First-principles data

Task: estimate the r²SCAN result for Na<sub>2</sub>BeGeO<sub>4</sub> (P2<sub>1</sub>/c, no. 14).
Answer: field gradient Vzz (Be) 0.28 ×10²¹ V/m², field gradient's asymmetry (Be) 0.89, quadrupole coupling size (Be) 0.355 MHz, highest NQR line (Be) 0.200 MHz, field gradient Vzz (Ge) -4.87 ×10²¹ V/m² and field gradient's asymmetry (Ge) 0.44

Task: estimate the r²SCAN+rVV10 result for La4GaTeSe2 (P2/m).
Answer: field gradient Vzz (Ga) 4.83 ×10²¹ V/m², field gradient's asymmetry (Ga) 0.16, quadrupole coupling size (Ga) 20.0 MHz, highest NQR line (Ga) 10.0 MHz, field gradient Vzz (Te) 3.50 ×10²¹ V/m² and field gradient's asymmetry (Te) 0.95

Q: What does r²SCAN give for NbNi5Cu2 (I4/mmm)?
A: The field gradient Vzz (Nb) is -0.63 ×10²¹ V/m², the field gradient's asymmetry (Nb) is 0.00, the quadrupole coupling size (Nb) is 4.85 MHz, the highest NQR line (Nb) is 0.808 MHz, the field gradient Vzz (Cu) is -0.19 ×10²¹ V/m² and the field gradient's asymmetry (Cu) is 0.00.

Task: estimate the r²SCAN+U result for MgFe<sub>2</sub>Mo<sub>2</sub>O<sub>8</sub>Cl<sub>2</sub> (C2/m, no. 12).
Answer: field gradient Vzz (Mo) -2.48 ×10²¹ V/m², field gradient's asymmetry (Mo) 0.26, quadrupole coupling size (Mo) 1.32 MHz, highest NQR line (Mo) 0.390 MHz, field gradient Vzz (Cl) 8.59 ×10²¹ V/m² and field gradient's asymmetry (Cl) 0.66

Q: What does r²SCAN give for RhIrAsO6 (P-31c)?
A: The field gradient Vzz (O) is -13.8 ×10²¹ V/m², the field gradient's asymmetry (O) is 0.35, the quadrupole coupling size (O) is 8.54 MHz and the highest NQR line (O) is 2.50 MHz.

Task: estimate the r²SCAN+rVV10 result for Tl<sub>3</sub>Bi<sub>3</sub>ZrSe<sub>8</sub> (R-3m, no. 166).
Answer: field gradient Vzz (Tl) -7.69 ×10²¹ V/m², field gradient's asymmetry (Tl) 0.41, field gradient Vzz (Bi) 6.44 ×10²¹ V/m², field gradient's asymmetry (Bi) 0.56, quadrupole coupling size (Bi) 65.7 MHz and highest NQR line (Bi) 10.7 MHz

Q: What does r²SCAN+rVV10 give for MoHS (P2<sub>1</sub>/m, no. 11)?
A: The field gradient Vzz (Mo) is -4.95 ×10²¹ V/m², the field gradient's asymmetry (Mo) is 0.36, the quadrupole coupling size (Mo) is 2.63 MHz, the highest NQR line (Mo) is 0.772 MHz, the field gradient Vzz (H) is -0.40 ×10²¹ V/m² and the field gradient's asymmetry (H) is 0.83.

Task: estimate the r²SCAN result for Y<sub>3</sub>Si<sub>2</sub>O<sub>8</sub>Cl (Pnma, no. 62).
Answer: field gradient Vzz (Si) 2.49 ×10²¹ V/m², field gradient's asymmetry (Si) 0.87, field gradient Vzz (Cl) -6.46 ×10²¹ V/m², field gradient's asymmetry (Cl) 0.65, quadrupole coupling size (Cl) 12.8 MHz and highest NQR line (Cl) 6.82 MHz

Q: What does r²SCAN give for VW<sub>4</sub>Mo (C2/m, no. 12)?
A: The field gradient Vzz (V) is 0.51 ×10²¹ V/m², the field gradient's asymmetry (V) is 0.32, the quadrupole coupling size (V) is 0.641 MHz, the highest NQR line (V) is 0.136 MHz, the field gradient Vzz (Mo) is -0.62 ×10²¹ V/m² and the field gradient's asymmetry (Mo) is 0.21.

Q: What does r²SCAN give for Ca2Pt5InAl2 (P4/mbm)?
A: The field gradient Vzz (Ca) is -0.75 ×10²¹ V/m², the field gradient's asymmetry (Ca) is 0.86, the quadrupole coupling size (Ca) is 0.739 MHz, the highest NQR line (Ca) is 0.146 MHz, the field gradient Vzz (In) is 2.36 ×10²¹ V/m² and the field gradient's asymmetry (In) is 0.00.

Task: estimate the r²SCAN result for RbAuF<sub>4</sub> (I4/mcm, no. 140).
Answer: field gradient Vzz (Rb) -0.78 ×10²¹ V/m², field gradient's asymmetry (Rb) 0.00, quadrupole coupling size (Rb) 2.53 MHz, highest NQR line (Rb) 1.26 MHz, field gradient Vzz (F) 22.4 ×10²¹ V/m² and field gradient's asymmetry (F) 0.04

Q: What does r²SCAN+U give for Ba2CoB6O12 (R-3)?
A: The field gradient Vzz (Ba) is 6.86 ×10²¹ V/m², the field gradient's asymmetry (Ba) is 0.02, the quadrupole coupling size (Ba) is 39.2 MHz, the highest NQR line (Ba) is 19.6 MHz, the field gradient Vzz (Co) is 9.01 ×10²¹ V/m² and the field gradient's asymmetry (Co) is 0.45.

Task: estimate the r²SCAN+U result for SrCa<sub>2</sub>CuF<sub>8</sub> (P-1, no. 2).
Answer: field gradient Vzz (Sr) 3.88 ×10²¹ V/m², field gradient's asymmetry (Sr) 0.90, quadrupole coupling size (Sr) 28.6 MHz, highest NQR line (Sr) 4.44 MHz, field gradient Vzz (Ca) -1.53 ×10²¹ V/m² and field gradient's asymmetry (Ca) 0.58

Task: estimate the r²SCAN result for NiMn<sub>2</sub>Te<sub>4</sub> (C2/m, no. 12).
Answer: field gradient Vzz (Ni) -1.68 ×10²¹ V/m², field gradient's asymmetry (Ni) 0.37, quadrupole coupling size (Ni) 6.58 MHz, highest NQR line (Ni) 3.36 MHz, field gradient Vzz (Mn) 0.34 ×10²¹ V/m² and field gradient's asymmetry (Mn) 0.39

Q: What does r²SCAN give for Y<sub>8</sub>Ge<sub>3</sub>PSe<sub>4</sub> (R-3m, no. 166)?
A: The field gradient Vzz (Ge) is 0.71 ×10²¹ V/m², the field gradient's asymmetry (Ge) is 0.32, the quadrupole coupling size (Ge) is 3.39 MHz, the highest NQR line (Ge) is 0.560 MHz, the field gradient Vzz (P) is 0.80 ×10²¹ V/m² and the field gradient's asymmetry (P) is 0.00.

Task: estimate the r²SCAN result for ZnGaAlS4 (I-4).
Answer: field gradient Vzz (Zn) 1.20 ×10²¹ V/m², field gradient's asymmetry (Zn) 0.00, quadrupole coupling size (Zn) 3.54 MHz, highest NQR line (Zn) 1.06 MHz, field gradient Vzz (Ga) -0.64 ×10²¹ V/m² and field gradient's asymmetry (Ga) 0.00

Task: estimate the r²SCAN+U result for K<sub>2</sub>LaPuO<sub>6</sub> (Fm-3m, no. 225).
Answer: field gradient Vzz (O) 4.69 ×10²¹ V/m², field gradient's asymmetry (O) 0.00, quadrupole coupling size (O) 2.90 MHz and highest NQR line (O) 0.871 MHz

Task: estimate the r²SCAN+rVV10 result for K<sub>2</sub>LaNpTe<sub>4</sub> (P2/m, no. 10).
Answer: field gradient Vzz (La) 1.85 ×10²¹ V/m², field gradient's asymmetry (La) 0.19, quadrupole coupling size (La) 9.21 MHz and highest NQR line (La) 1.97 MHz

Q: What does r²SCAN give for Na5CoO2Se (P4/mmm)?
A: The field gradient Vzz (Co) is 6.42 ×10²¹ V/m², the field gradient's asymmetry (Co) is 0.00, the quadrupole coupling size (Co) is 65.2 MHz, the highest NQR line (Co) is 14.0 MHz, the field gradient Vzz (O) is 0.51 ×10²¹ V/m² and the field gradient's asymmetry (O) is 0.00.

Task: estimate the r²SCAN result for Mg<sub>3</sub>Ag<sub>4</sub>Al<sub>2</sub> (C2/m, no. 12).
Answer: field gradient Vzz (Al) 2.45 ×10²¹ V/m², field gradient's asymmetry (Al) 0.14, quadrupole coupling size (Al) 8.70 MHz and highest NQR line (Al) 2.60 MHz

Task: estimate the r²SCAN result for Ra<sub>2</sub>ZnN<sub>2</sub> (I4/mmm, no. 139).
Answer: field gradient Vzz (N) 2.29 ×10²¹ V/m², field gradient's asymmetry (N) 0.00, quadrupole coupling size (N) 1.13 MHz and highest NQR line (N) 0.849 MHz

Q: What does r²SCAN give for V4Mo3Ru (Pmmm)?
A: The field gradient Vzz (Ru) is 6.00 ×10²¹ V/m², the field gradient's asymmetry (Ru) is 0.28, the quadrupole coupling size (Ru) is 66.8 MHz and the highest NQR line (Ru) is 19.7 MHz.

Q: What does r²SCAN give for TiNb5C4 (C2/m)?
A: The field gradient Vzz (Ti) is 0.45 ×10²¹ V/m², the field gradient's asymmetry (Ti) is 0.52, the quadrupole coupling size (Ti) is 2.68 MHz and the highest NQR line (Ti) is 0.557 MHz.

Q: What does r²SCAN+rVV10 give for USr$_{2}$Rb$_{3}$S$_{6}$ (C2/m)?
A: The field gradient Vzz (Sr) is 3.36 ×10²¹ V/m², the field gradient's asymmetry (Sr) is 0.10, the quadrupole coupling size (Sr) is 24.8 MHz and the highest NQR line (Sr) is 4.13 MHz.

Task: estimate the r²SCAN result for La<sub>3</sub>In<sub>2</sub>Sn (P-3m1, no. 164).
Answer: field gradient Vzz (In) -3.52 ×10²¹ V/m², field gradient's asymmetry (In) 0.00, quadrupole coupling size (In) 65.7 MHz, highest NQR line (In) 10.9 MHz, field gradient Vzz (Sn) 8.77 ×10²¹ V/m² and field gradient's asymmetry (Sn) 0.00

Task: estimate the r²SCAN result for Ca2MgRh5Si2 (P4/mbm).
Answer: field gradient Vzz (Ca) 3.34 ×10²¹ V/m², field gradient's asymmetry (Ca) 0.55, quadrupole coupling size (Ca) 3.29 MHz, highest NQR line (Ca) 0.683 MHz, field gradient Vzz (Mg) 0.06 ×10²¹ V/m² and field gradient's asymmetry (Mg) 0.00

Task: estimate the r²SCAN result for Nb<sub>2</sub>VGe<sub>6</sub> (C222, no. 21).
Answer: field gradient Vzz (Nb) 1.61 ×10²¹ V/m², field gradient's asymmetry (Nb) 0.01, quadrupole coupling size (Nb) 12.4 MHz, highest NQR line (Nb) 2.07 MHz, field gradient Vzz (V) 0.78 ×10²¹ V/m² and field gradient's asymmetry (V) 0.14

Q: What does r²SCAN give for Ba<sub>2</sub>Au<sub>5</sub>Ga (I4mm, no. 107)?
A: The field gradient Vzz (Ba) is 10.7 ×10²¹ V/m², the field gradient's asymmetry (Ba) is 0.15, the quadrupole coupling size (Ba) is 61.0 MHz, the highest NQR line (Ba) is 30.6 MHz, the field gradient Vzz (Ga) is 2.64 ×10²¹ V/m² and the field gradient's asymmetry (Ga) is 0.00.

Q: What does r²SCAN give for V$_{3}$Ti$_{2}$KO$_{12}$ (R$\bar{3}$c)?
A: The field gradient Vzz (K) is -3.69 ×10²¹ V/m², the field gradient's asymmetry (K) is 0.00, the quadrupole coupling size (K) is 5.38 MHz, the highest NQR line (K) is 2.69 MHz, the field gradient Vzz (Ti) is -0.50 ×10²¹ V/m² and the field gradient's asymmetry (Ti) is 0.00.

Q: What does r²SCAN give for Au<sub>8</sub>Ga<sub>2</sub>Sn (C2/m, no. 12)?
A: The field gradient Vzz (Ga) is -2.69 ×10²¹ V/m², the field gradient's asymmetry (Ga) is 0.60, the quadrupole coupling size (Ga) is 11.1 MHz, the highest NQR line (Ga) is 5.88 MHz, the field gradient Vzz (Sn) is -10.0 ×10²¹ V/m² and the field gradient's asymmetry (Sn) is 0.26.

Q: What does r²SCAN give for AgBiZnF<sub>6</sub> (P-31c, no. 163)?
A: The field gradient Vzz (Zn) is 1.96 ×10²¹ V/m², the field gradient's asymmetry (Zn) is 0.00, the quadrupole coupling size (Zn) is 5.79 MHz, the highest NQR line (Zn) is 1.74 MHz, the field gradient Vzz (F) is -6.17 ×10²¹ V/m² and the field gradient's asymmetry (F) is 0.42.

Task: estimate the r²SCAN result for Ca<sub>2</sub>RhNbO<sub>6</sub> (P2<sub>1</sub>/c, no. 14).
Answer: field gradient Vzz (Nb) -1.64 ×10²¹ V/m², field gradient's asymmetry (Nb) 0.04, quadrupole coupling size (Nb) 12.7 MHz and highest NQR line (Nb) 2.12 MHz